First-principles data

[LDA] Si3Te4 (space group R-3m): atomic volume = 24.7 Å^3/atom
[HSE06] B4N2PAs (space group P3m1), +0.75% [11-20]/[0001] shear strain (remark: doubtful): calculated bandgap = 0.38 eV
[r2SCAN] Nb3Ir (space group Pm-3n), +1% (001) biaxial strain: DOS near E_F (about ±0.2 eV) = 0.564 states/eV per atom, strain-induced change in total energy = 5.293 meV/atom, average in-plane normal stress (+ tensile, − compressive) = 4.854 GPa
[PBEsol] MgBeSe2 (space group P-4m2) (remark: doubtful: the cell and its end members may not have kept one structure): enthalpy of mixing ΔH_mix from the F-43m end members MgSe and BeSe = 71.60 meV/atom
[PBEsol] LiHfIrPb (space group F-43m) (remark: doubtful): ε_s = 29.4
[PBEsol] NiAs-type BaO (space group P63/mmc), -2% biaxial strain in the (10-10) plane: atomic volume = 19.4 Å^3/atom
[SevenNet-0 (machine-learned potential)] TiWCN (space group Amm2): frequency of the lowest Γ-point optical mode (negative values denote imaginary frequencies) = 88.04 cm⁻¹
[PET-OMat-S (machine-learned potential)] Mg4CuGa (space group I422): ΔH_f = -0.12 eV atom⁻¹